1. otherwise H-covered Si(001)-2×1, reaction GeH3* + H* → GeH2* + H2(g) (elimination from an adsorbed fragment; the group's H leaves with the other site's H, and its Ge atom bonds to that site) at the two atoms of one dimer (Si-GeH3 and Si-H), 2.36 nm² cell: transition-state theory on r²SCAN+rVV10 (remark: not checked against measurements; a lower path may exist; the saddle may be that of another motion) log10 of the rate constant in s⁻¹ at 400 °C -5.7, log10 of the rate constant in s⁻¹ at 600 °C -0.9, log10 of the rate constant in s⁻¹ at 800 °C 2.1, log10 of the rate constant in s⁻¹ at 1000 °C 4.2
2. hydroxylated monoclinic ZrO2(001) surface with a bridging OH density of 7.5 nm⁻², reaction O-H* + AlMe2Cl → O-AlMeCl* + CH4 (first ligand exchange), surface supercell of 1.07 nm²: transition-state theory on rev-vdW-DF2//r²SCAN+rVV10 (remark: r2SCAN+rVV10 missed its lab check on barriers) log10 k (s⁻¹) for barrier crossing from the adsorbed state, 100 °C 5.4, log10 k (s⁻¹) for barrier crossing from the adsorbed state, 200 °C 7.0, log10 k (s⁻¹) for barrier crossing from the adsorbed state, 300 °C 8.0, log10 k (s⁻¹) for barrier crossing from the adsorbed state, 400 °C 8.7
3. hydroxylated α-cristobalite SiO2(101) with 4.9 single silanols per nm², reaction Ru(chd)(CO)3 → Ru(chd)(CO)2* + CO (neutral ligand's displacement; chd = 1,3-cyclohexadiene), surface supercell of 1.63 nm²: transition-state theory on r²SCAN+rVV10 (remark: not checked against measurements) log10 k (s⁻¹) for barrier crossing from the adsorbed state, 100 °C -6.7, log10 k (s⁻¹) for barrier crossing from the adsorbed state, 200 °C -2.3, log10 k (s⁻¹) for barrier crossing from the adsorbed state, 300 °C 0.5, log10 k (s⁻¹) for barrier crossing from the adsorbed state, 400 °C 2.5
4. clean Si0.5Ge0.5(001)-2×1, reaction GeH4(g) → GeH3* + H* (dissociative adsorption) at the two atoms of one dimer (bare Si and bare Si), 2.46 nm² cell: transition-state theory on r²SCAN+rVV10 (remark: this method missed its lab check on barriers; one random arrangement of the alloy) log10 k (s⁻¹) for barrier crossing from the adsorbed state, 800 °C 10.7, log10 k (s⁻¹) for barrier crossing from the adsorbed state, 1000 °C 10.9